amorphous multicomponent oxide with In, Ga and Zn cations in a mole ratio of 5:1:3, In atom (bonded to 5 O; 3.51 Å from the defect) at an O vacancy holding one H (charge +1; as H on metal; the missing O was bonded to 3 In and 1 Zn; nearest metals In at 1.9 Å, In at 2.5 Å, In at 2.5 Å, Zn at 2.6 Å and In at 3.3 Å); LAK on r²SCAN geometries (remark: such values missed their lab check, which had only other elements; a learned potential made the glass; includes a lasting rearrangement of the glass); ¹¹⁵In NQCC (C_Q): -192 MHz
a-InGaZnO4 (cooling rate 3 K/ps), In atom (bonded to 6 O; 3.90 Å from the defect) at an O vacancy holding one H (charge +1; as H on metal; the missing O was bonded to 1 In, 1 Ga and 2 Zn; nearest metals Zn at 1.7 Å, Zn at 1.8 Å, Ga at 2.1 Å, In at 3.0 Å and Zn at 3.2 Å); HSE06 on r²SCAN geometries (remark: such values missed their lab check, which had only other elements; a learned potential made the glass; includes a lasting rearrangement of the glass); ¹¹⁵In NQCC (C_Q): -227 MHz
amorphous indium zinc oxide with an atomic In:Zn ratio of 5:1, In atom (bonded to 4 O; 3.72 Å from the defect) at an O vacancy (charge 0; the missing O was bonded to 3 In; nearest metals In at 1.9 Å, In at 2.5 Å, In at 2.5 Å, In at 3.1 Å and In at 3.3 Å); r2SCAN (remark: such values missed their lab check, which had only other elements; a learned potential made the glass; it may ionize in a larger cell); ¹¹⁵In NQCC (C_Q): -148 MHz; electric field gradient asymmetry parameter: 0.18
amorphous In-Ga-Zn oxide (In:Ga:Zn = 10:1:1), In atom (bonded to 5 O; 2.59 Å from the defect) at interstitial H (charge -1; as a hydroxyl; nearest metals In at 2.6 Å, In at 2.6 Å, In at 2.6 Å, In at 2.7 Å and In at 3.4 Å); HSE06 on r²SCAN geometries (remark: such values missed their lab check, which had only other elements; a learned potential made the glass; it may ionize in a larger cell; metals trap two of the electrons, and in HSE06 such forms are almost never as stable as charge +1); ¹¹⁵In NQCC (C_Q): 231 MHz
amorphous multicomponent oxide with In, Ga and Zn cations in a mole ratio of 2:1:1, In atom (bonded to 5 O; 2.96 Å from the defect) at interstitial H (charge -1; as H on metal; nearest metals Zn at 1.6 Å, Ga at 1.8 Å, In at 3.0 Å, In at 3.2 Å and Zn at 3.3 Å); LAK on r²SCAN geometries (remark: such values missed their lab check, which had only other elements; a learned potential made the glass; usually not the lowest form at this charge); ¹¹⁵In NQCC (C_Q): 266 MHz
glassy In2O3, In atom (with a share of the trapped electrons; neighbours O at 2.10, 2.16 and 2.19 Å; nearest metal In at 2.85 Å; 3.41 Å from the defect) at interstitial H (charge -1; as a hydroxyl; nearest metals In at 2.7 Å, In at 2.8 Å, In at 2.9 Å, In at 3.0 Å and In at 3.1 Å); r2SCAN (remark: such values missed their lab check, which had only other elements; a learned potential made the glass; it may ionize in a larger cell; metals trap two of the electrons, and in HSE06 such forms are almost never as stable as charge +1); ¹¹⁵In NQCC (C_Q): -233 MHz; electric field gradient asymmetry parameter: 0.88
amorphous multicomponent oxide with In, Ga and Zn cations in a mole ratio of 4:1:1, In atom (bonded to 6 O; 3.92 Å from the defect) at an O vacancy (charge 0; the missing O was bonded to 2 In and 1 Ga; nearest metals In at 1.6 Å, In at 1.8 Å, Ga at 2.8 Å, In at 3.2 Å and In at 3.9 Å); HSE06 on r²SCAN geometries (remark: such values missed their lab check, which had only other elements; a learned potential made the glass; includes a lasting rearrangement of the glass); ¹¹⁵In NQCC (C_Q): 251 MHz
amorphous multicomponent oxide with In, Ga and Zn cations in a mole ratio of 5:1:6, In atom (bonded to 6 O; 3.42 Å from the defect) at interstitial H (charge -1; as H on metal; nearest metals Zn at 1.7 Å, Zn at 1.8 Å, In at 2.6 Å, In at 2.9 Å and Ga at 3.0 Å); LAK on r²SCAN geometries (remark: such values missed their lab check, which had only other elements; a learned potential made the glass; usually not the lowest form at this charge); ¹¹⁵In NQCC (C_Q): 288 MHz
amorphous In-Ga oxide (In:Ga = 1:1), In atom (bonded to 6 O; to 5 O without the defect; 2.57 Å from the defect) at interstitial H (charge -1; as a hydroxyl; nearest metals Ga at 2.4 Å, In at 2.6 Å, In at 2.7 Å, Ga at 2.8 Å and Ga at 2.9 Å); LAK on r²SCAN geometries (remark: such values missed their lab check, which had only other elements; a learned potential made the glass; the structure isn't a minimum in HSE06; metals trap two of the electrons, and in HSE06 such forms are almost never as stable as charge +1; includes a lasting rearrangement of the glass); ¹¹⁵In NQCC (C_Q): -102 MHz